Calculated properties

When the gas-phase dissociative ionization e⁻ + PHEt → PEt⁺ + H + 2 e⁻ is calculated with PBE0-D3(BJ)//ωB97X-D3(BJ) (remark: not checked against measurements), the thermochemical onset at 0 K is 11.18 eV.
When the O-loss channel forming NbOF⁻ in DEA to gaseous NbO2F is calculated with CCSD(T)//ωB97X-D3(BJ) (remark: not checked against measurements; some of this molecule's thresholds have a large triples correction; a ground state's spin is unsure), the thermochemical onset at 0 K is 5.45 eV.
We ran B2GP-PLYP-D3(BJ)//ωB97X-D3(BJ) on the gas-phase dissociative electron attachment e⁻ + MoCp2F2 → MoCpF2⁻ + Cp (remark: not checked against measurements) and found that its thermochemical onset at 0 K is 1.58 eV.
We ran B2GP-PLYP-D3(BJ)//ωB97X-D3(BJ) on the gas-phase dissociative ionization e⁻ + HfCp2Br → HfCp2 + Br⁺ + 2 e⁻ (remark: not checked against measurements; a ground state's spin is unsure) and found that its thermochemical onset at 0 K is 16.58 eV.
We ran r2SCAN-D4//ωB97X-D3(BJ) on the gas-phase dissociative electron attachment e⁻ + SiCl3(OiPr) → SiCl3 + OiPr⁻ (remark: not checked against measurements) and found that its thermochemical onset at 0 K is 3.10 eV.
We ran CCSD(T)//ωB97X-D3(BJ) on the gas-phase reaction e + TaO → Ta⁺ + O + 2e (remark: not checked against measurements; a large triples correction; an atom's spin-orbit lowering may be too small) and found that its thermochemical onset at 0 K is 15.62 eV.
We ran PBE0-D3(BJ)//ωB97X-D3(BJ) on the gas-phase dissociative electron attachment e⁻ + nBuOH → CH3CH2CH2CH2O⁻ + H (parent molecule: 1-butanol) (remark: not checked against measurements) and found that its thermochemical onset at 0 K is 2.61 eV.
When the gas-phase dissociative electron attachment e⁻ + GaMe3(NCMe) → GaMe2(NCMe) + CH3⁻ (NCMe: acetonitrile) is calculated with r2SCAN-D4//ωB97X-D3(BJ) (remark: not checked against measurements), the thermochemical onset at 0 K is 3.14 eV.
When the gas-phase ion-pair formation e⁻ + IrF2Cl → IrF2⁺ + Cl⁻ + e⁻ is calculated with B2GP-PLYP-D3(BJ)//ωB97X-D3(BJ) (remark: not checked against measurements), the thermochemical onset at 0 K is 9.56 eV.
When the gas-phase ion-pair formation e⁻ + SnMeBr3 → SnBr3⁻ + CH3⁺ + e⁻ is calculated with PBE0-D3(BJ)//ωB97X-D3(BJ) (remark: not checked against measurements), the thermochemical onset at 0 K is 8.74 eV.
We ran ωB97M-V//ωB97X-D3(BJ) on the gas-phase dissociative ionization e⁻ + Co(EtCp)2 → Co(EtCp) + EtCp⁺ + 2 e⁻ (remark: not checked against measurements; a ground state's spin is unsure) and found that its thermochemical onset at 0 K is 11.57 eV.
When the gas-phase dissociative electron attachment e⁻ + GeMe2(OMe) → GeMe2⁻ + OCH3 is calculated with B2GP-PLYP-D3(BJ)//ωB97X-D3(BJ) (remark: not checked against measurements), the thermochemical onset at 0 K is 2.23 eV.
We ran ωB97M-V//ωB97X-D3(BJ) on the gas-phase DEA pathway of B2(OH)4 with HOBB(OH)2⁻ as the ionic fragment and OH as the neutral fragment (parent molecule: tetrahydroxydiboron) (remark: not checked against measurements; a ground state's spin is unsure) and found that its thermochemical onset at 0 K is 6.21 eV.
We ran ωB97M-V//ωB97X-D3(BJ) on the gas-phase dissociative electron attachment e⁻ + SiMeI → SiMe + I⁻ (remark: not checked against measurements) and found that its thermochemical onset at 0 K is 0.14 eV.
We ran CCSD(T)//ωB97X-D3(BJ) on the gas-phase dissociative electron attachment e⁻ + SnH3(OH) → SnH2(OH) + H⁻ (remark: not checked against measurements) and found that its thermochemical onset at 0 K is 2.45 eV.
We ran PBE0-D3(BJ)//ωB97X-D3(BJ) on the gas-phase ion-pair formation e⁻ + TaOI → TaI⁺ + O⁻ + e⁻ (remark: not checked against measurements; a ground state's spin is unsure) and found that its thermochemical onset at 0 K is 13.72 eV.
When the gas-phase dissociative electron attachment e⁻ + Al(tBu)3 → Al(tBu)2 + tBu⁻ is calculated with PBE0-D3(BJ)//ωB97X-D3(BJ) (remark: not checked against measurements), the thermochemical onset at 0 K is 2.84 eV.
We ran B2GP-PLYP-D3(BJ)//ωB97X-D3(BJ) on the gas-phase dissociative ionization e⁻ + NiF(dmap) → Ni(dmap)⁺ + F + 2 e⁻ (dmap: 1-dimethylamino-2-propoxo) (remark: not checked against measurements) and found that its thermochemical onset at 0 K is 11.74 eV.
When the gas-phase ion-pair formation e⁻ + GeH3(NEtMe) → GeH2(NEtMe)⁺ + H⁻ + e⁻ is calculated with r2SCAN-D4//ωB97X-D3(BJ) (remark: not checked against measurements), the thermochemical onset at 0 K is 8.96 eV.
When the gas-phase ion-pair formation e⁻ + PO(OMe)2 → P(OMe)2⁺ + O⁻ + e⁻ is calculated with B2GP-PLYP-D3(BJ)//ωB97X-D3(BJ) (remark: not checked against measurements), the thermochemical onset at 0 K is 10.37 eV.
We ran r2SCAN-D4//ωB97X-D3(BJ) on the gas-phase dissociative ionization e⁻ + RuCp(allyl)(CO) → RuCp(allyl) + CO⁺ + 2 e⁻ (remark: not checked against measurements) and found that its thermochemical onset at 0 K is 16.22 eV.
When the gas-phase ion-pair formation e⁻ + SnH3(NEt2) → SnH3⁻ + NEt2⁺ (rearranged) + e⁻ is calculated with B2GP-PLYP-D3(BJ)//ωB97X-D3(BJ) (remark: not checked against measurements), the thermochemical onset at 0 K is 5.83 eV.
We ran B2GP-PLYP-D3(BJ)//ωB97X-D3(BJ) on the process RuS3(g) + e⁻ → RuS2(g) + S⁺(g) + 2e⁻ (remark: not checked against measurements; a ground state's spin is unsure) and found that its thermochemical onset at 0 K is 15.02 eV.
When the gas-phase ion-pair formation e⁻ + LuCl3 → LuCl2⁺ + Cl⁻ + e⁻ is calculated with PBE0-D3(BJ)//ωB97X-D3(BJ) (remark: not checked against measurements), the thermochemical onset at 0 K is 8.58 eV.
We ran ωB97M-V//ωB97X-D3(BJ) on the gas-phase dissociative ionization e⁻ + AlCl2(OPh) → AlCl(OPh)⁺ + Cl + 2 e⁻ (remark: not checked against measurements) and found that its thermochemical onset at 0 K is 12.42 eV.
When dissociative electron attachment to gas-phase IrI2 yielding I⁻ and IrI is calculated with B2GP-PLYP-D3(BJ)//ωB97X-D3(BJ) (remark: not checked against measurements), the thermochemical onset at 0 K is -0.11 eV.
When the gas-phase dissociative electron attachment e⁻ + GeEtCl3 → GeCl3 + C2H5⁻ is calculated with r2SCAN-D4//ωB97X-D3(BJ) (remark: not checked against measurements), the thermochemical onset at 0 K is 3.37 eV.
When the gas-phase dissociative electron attachment e⁻ + InFBr2 → InFBr⁻ + Br is calculated with ωB97M-V//ωB97X-D3(BJ) (remark: not checked against measurements), the thermochemical onset at 0 K is -0.16 eV.
When the gas-phase dissociative ionization e⁻ + Si(nPr)(OMe)2 → Si(OMe)2 + nPr⁺ (rearranged) + 2 e⁻ is calculated with r2SCAN-D4//ωB97X-D3(BJ) (remark: not checked against measurements), the thermochemical onset at 0 K is 8.87 eV.
We ran B2GP-PLYP-D3(BJ)//ωB97X-D3(BJ) on the Cl-loss channel forming InF⁻ in DEA to gaseous InFCl (remark: not checked against measurements) and found that its thermochemical onset at 0 K is 1.46 eV.
We ran r2SCAN-D4//ωB97X-D3(BJ) on e + TaOF2 → O + TaF2+ + 2e (dissociative ionization, gas phase) (remark: not checked against measurements) and found that its thermochemical onset at 0 K is 16.16 eV.
When the gas-phase dissociative ionization e⁻ + cod → C8H11⁺ (SMILES [CH]1/C=C\CC/C=C\C1) + H + 2 e⁻ (parent molecule: 1,5-cyclooctadiene) is calculated with CCSD(T)//ωB97X-D3(BJ), the thermochemical onset at 0 K is 10.49 eV.